Formula, Case, Method, Remark, "Log10 of the net rate per site in s⁻¹, ignoring competing reactions (150 °C)", "Log10 of the net rate per site in s⁻¹, ignoring competing reactions (250 °C)", "Log10 of the net rate per site in s⁻¹, ignoring competing reactions (350 °C)"
amorphous SiO2 with 4.1 OH per 100 Å² of surface, "reaction O-H* + Zr(NMe2)4 → O-Zr(NMe2)3* + HNMe2 (Zr(NMe2)4 = tetrakis(dimethylamido)zirconium) at a full inhibitor layer of bis(dimethylamino)dimethylsilane (bound by SiMe2(NMe2)2 + H* → SiC4H12N* + C2H7N; 2.1 per nm²), 1.45 nm² cell, gas at 10 Pa", transition-state theory on rev-vdW-DF2//r2SCAN+rVV10, not checked against measurements; one patch of a glass that a learned potential made; the slab has a lower form; with estimated vibrations, -6.5, -6.3, -6.1